{"formula": "InGaZnO4 (amorphous, low density, 5.53 g/cm³)", "case": "O atom (bonded to 2 Ga and 1 Zn; 2.95 Å from the defect) at an O vacancy (charge +2; the missing O was bonded to 3 In and 1 Ga; nearest metals Ga at 2.1 Å, In at 2.4 Å, In at 2.4 Å, In at 2.6 Å and In at 3.1 Å)", "xc": "HSE06 on r2SCAN geometries", "remark": "such values missed their lab check; a learned potential made the glass", "electric quadrupole coupling constant C_Q of the O-17 nucleus [MHz]": 4.96}
{"formula": "aqueous protolytic equilibrium [Ru(CH3N5)(OH)(H2O)4]²⁺ ⇄ [Ru(CH3N5)(OH)2(H2O)3]⁺ + H⁺", "case": "ligand, in any protonation state: 5-aminotetrazolate", "xc": "ωB97M-V/C-PCM//B3LYP-D4 with no outer waters and a literature proton hydration energy", "remark": "the same calculation in ωB97M-V/SMD missed its lab check", "pKa (25 °C)": -5.3}
{"formula": "reaction Ru(EtCp)(dmpd)(g) → Ru(s) + 9 C(s) + 5 CH4(g)", "case": "dmpd: 2,4-dimethylpentadienyl", "xc": "RPBE//rev-vdW-DF2", "remark": "this method missed its lab check, putting depositions too far uphill", "reaction energy from total electronic energies [eV]": -4.61, "Gibbs free energy change at 200 °C for gaseous reactants and products each at 1 bar [eV]": -7.27, "Gibbs free energy change at 300 °C for gaseous reactants and products each at 1 bar [eV]": -7.76, "Gibbs free energy change at 400 °C for gaseous reactants and products each at 1 bar [eV]": -8.23}
{"formula": "aqueous-phase Si–F scission of SiH3-F by the OH⁻ ion", "case": "3 further explicit waters, etchant at 1 mol/L, associative path", "xc": "ωB97M-V/SMD//B3LYP-D4", "remark": "this method missed its lab check", "electronic complexation energy (reactant complex minus separated reactants) [kJ mol⁻¹]": -14.0, "electronic energy of the adduct intermediate relative to the separated reactants [kJ mol⁻¹]": -88.1, "electronic energy of the second transition state (Si–F bond breaking) with respect to the isolated reactants [kJ mol⁻¹]": -80.3, "electronic energy of the product complex relative to the isolated reactants [kJ mol⁻¹]": -93.5}
{"formula": "anatase-phase TiO2 with 1 Ti replaced by W and 2 O replaced by N in a cell of 8 formula units", "case": "lowest arrangement found, stress-free, space group Cm, the ideal anatase cell's axes a ≤ b", "xc": "PBEsol", "remark": "not checked against measurements", "length of lattice vector a [angstrom]": 3.754, "lattice parameter b [angstrom]": 3.857, "c-axis length [angstrom]": 9.517, "cell volume divided by the number of formula units [Å3]": 34.45, "largest deviation of α, β or γ from 90° [deg]": 0.7}
{"formula": "tetragonal (P42/nmc) ZrO2 with Sc on 12.5% of the cation sites and compensating vacancies on 3.12% of the O sites", "case": "stress-free, one quasi-random Zr28Sc4O62 cell", "xc": "HSE06", "remark": "not checked against measurements", "average ion-clamped dielectric constant ε∞": 4.63}
{"formula": "AlN (aluminum nitride)", "sg": "P6_3mc", "case": "N primary knock-on atom (PKA), wurtzite structure, bonded to 4 Al, 192-atom cell at 0 K, kicked along [0.11 0.08 -0.19 -1], 10° from pointing at a bonded neighbour, on a line that passes 0.3 Å from the Al atom 1.9 Å ahead, one trajectory after a recoil of 51.4 eV", "xc": "RPBE on r2SCAN geometries", "remark": "not checked against measurements", "maximum potential energy along the trajectory relative to the perfect crystal [eV]": 36.05}
{"formula": "amorphous gallium zinc oxide with an atomic Ga:Zn ratio of 1:1", "case": "O atom (bonded to 2 Ga and 1 Zn at 1.87 to 1.96 Å), defect-free, quenched sample 2", "xc": "HSE06 on r2SCAN geometries", "remark": "such values missed their lab check; a learned potential made the glass", "electric quadrupole coupling constant C_Q of the O-17 nucleus [MHz]": 4.99}
{"formula": "elementary step AlH2(CH2CHCH2)* → AlH(CH2CHCH2)* + H* at the Al/Rh-terminated (110) surface of RhAl", "xc": "harmonic transition-state theory on rev-vdW-DF2", "remark": "this method missed its lab check on barriers", "log10 of the rate constant of the forward reaction in s⁻¹ at 200 °C": 12.9, "log10 of the rate constant of the forward reaction in s⁻¹ at 300 °C": 12.9, "log10 of the rate constant of the forward reaction in s⁻¹ at 400 °C": 12.9, "log10(k_rev/s⁻¹) at 300 °C, per site at unit coverages": 11.9, "common logarithm of the reaction probability per molecule striking the surface from the gas at 300 °C": 0.0}
{"formula": "clean (110) surface of tungsten", "case": "reaction Ru(tmm)(CO)3 → Ru(CO)3* + tmm* (Ru(tmm)(CO)3 = tricarbonyl(trimethylenemethane)ruthenium), 1.13 nm² cell", "xc": "optB88-vdW//r2SCAN+rVV10", "remark": "not checked against measurements", "ΔE_rxn (separated reactants → adsorbed products, surface annealed) [eV]": -5.16}
{"formula": "β-gallium oxide", "sg": "C2/m", "case": "titanium substitutional on gallium (Ti_Ga), on the 4i site with 6 O neighbours at a mean 2.00 Å, with the pure elements as reservoirs", "xc": "HSE06", "remark": "a hybrid suits this metal reservoir poorly; not checked against measurements", "formation energy for EF in the middle of the band gap [eV]": -4.22, "favored charge state for the Fermi level at the gap center [e]": 1, "energy of formation for net charge +1 with the electron chemical potential at the VBM [eV]": -6.33, "energy of formation for net charge 0 with the electron chemical potential at the VBM [eV]": -2.81}
{"formula": "CuAu-I ordered InGaAs2", "sg": "P-4m2", "case": "Nb on Ga's site, net spin 1 μB at charge +1 and 2 μB at charge 0", "xc": "DD-r2SCAN", "remark": "such values missed their lab check", "Franck–Condon energy EFC in final charge state +1, from the ground-state geometry of initial charge state 0 [eV]": 0.12, "SHR in charge state +1, from the geometry of charge state 0": 5.4, "effective phonon energy ħΩ in charge state +1, along the +1/0 configuration coordinate [meV]": 20, "Franck–Condon energy EFC in final charge state 0, from the ground-state geometry of initial charge state +1 [eV]": 0.11, "SHR in charge state 0, from the geometry of charge state +1": 5.3, "effective phonon energy ħΩ in charge state 0, along the +1/0 configuration coordinate [meV]": 20}
{"formula": "gas-phase dissociative electron attachment e⁻ + Zr(SiH3)(OMe)3 → Zr(SiH3)(OMe)2⁻ + OCH3", "xc": "r2SCAN-D4//ωB97X-D3(BJ)", "remark": "not checked against measurements; a ground state's spin is unsure", "thermochemical onset at 0 K [eV]": 4.19}
{"formula": "D022 Al3Hf", "case": "D022 structure", "xc": "r2SCAN + Boltzmann transport", "remark": "this method missed its lab check", "electrical resistivity due to phonon scattering at 373 K, current along a [uOhm cm]": 12.0, "ρc(373 K), phonon-limited [uOhm cm]": 13.0, "ρph,avg at 373 K (average over directions) [uOhm cm]": 12.3}
{"formula": "gaseous Cr(CO)5", "case": "name: pentacarbonylchromium", "xc": "B2GP-PLYP-D3(BJ)//ωB97X-D3(BJ)", "vertical IE [eV]": 8.99}
{"formula": "bare Ru(0001)", "case": "pentakis(dimethylamido)tantalum adsorbed on a full inhibitor layer of (dimethylamino)trimethylsilane (bound by SiMe3(NMe2) → SiC5H14N* + ½ H2; 1.9 per nm²), less one molecule per cell,, 1.57 nm² cell, gas at 10 Pa", "xc": "transition-state theory on rev-vdW-DF2//r2SCAN+rVV10", "remark": "not checked against measurements; with estimated vibrations", "log10 of the equilibrium fractional coverage by the intact molecule at 250 °C, ignoring reactions": -5.4}